Pd₄PtTa₂ (C2/m, No. 12), (100)-oriented surface, 13.3 Å film; HSE06; E_vac − EF 4.52 eV
Ba2Mg2AsPH2 (P31m); r2SCAN; harmonic average of the effective mass of holes over crystal directions 0.626 m0; E_mix (ref. BaMgAsH and BaMgPH, both P3m1) 0.408 meV/atom
Cu₂AgAsSe₂S₂ (Fmm2, No. 42); r2SCAN; volume 21.0 Å3/atom
Zn₈Pd (I4/mmm, No. 139); SevenNet-0 (machine-learned potential) (remark: without LO-TO splitting); highest optical phonon frequency at Γ 151 cm^-1
GaCu₈Si₂ (Immm, No. 71); PBEsol; enthalpy of formation -0.08 eV per atom
Ru₂Sc₃Mg (P4/mmm, No. 123); r2SCAN (remark: doubtful); average DOS within approximately ±0.2 eV of the Fermi level 0.613 states/eV per atom
Pt₂ScSi₂ (P4/nmm, No. 129), (100)-oriented surface, 5.8 Å film; PBEsol (remark: doubtful); average DOS within approximately ±0.2 eV of the Fermi level 0.655 states/eV per atom
Hf5Si4 (P41212), Ta substituting for Hf (6-fold site), 1 in 20; r2SCAN+SOC (remark: doubtful: it includes the strain energy of another functional's geometry); substitutional energy 0.05 eV
SrYAuSe3 (P21/m), (010) surface, 4.1 Å film; PET-OMat-S (machine-learned potential); surface energy per unit area 0.44 J/m²
Ni₅Mg₃O₈ (R3̄m, No. 166), Cu_Ni (site 1 of 3), 1 in 10; r2SCAN+rVV10 (remark: not the ground state); net spin magnetisation per cell 17 Bohr magnetons; largest local spin magnetic moment μ_spin 1.674 Bohr magnetons
Al₉CuMoW (P312, No. 149), neutral Mo_Al (site 2 of 4), 36-atom cell, from the pure elements; MACE-MPA-0 (machine-learned potential); defect formation enthalpy ΔHf 0.00 eV
ZrSc₂YSb₂ (I4mm, No. 107), neutral v_Sb (next to 4 Sc, 4 Y and 1 Zr), 30-atom cell, from the pure elements; TM (remark: doubtful: it includes the strain energy of another functional's geometry); defect formation enthalpy ΔHf 4.41 eV